Simulation summary

Calculations on β-YAl3 (R-3m) with r²SCAN yield a mean interband ε″ (800–2500 nm) of 35.
With r²SCAN, we obtain for InIr₂Ta₂ (P4/mbm) a mean interband ε″ (800–2500 nm) of 33.
With r²SCAN, we obtain for VNi3Zn2 (P4/mmm) a mean interband ε″ (800–2500 nm) of 43.
With r²SCAN, we obtain for B₂C₅Pr₅ (P4/ncc) a mean interband ε″ (800–2500 nm) of 13.
Calculations on InIr₅Ti₄ (P4/mmm) with r²SCAN yield a mean interband ε″ (800–2500 nm) of 28.
Calculations on ScHf6Zr (Amm2) with r²SCAN yield a mean interband ε″ (800–2500 nm) of 34.
With r²SCAN, we obtain for InNSc₂ (R3̄m) a mean interband ε″ (800–2500 nm) of 16.
With r²SCAN, we obtain for MoPdRh₂ (Pmmn) a mean interband ε″ (800–2500 nm) of 62.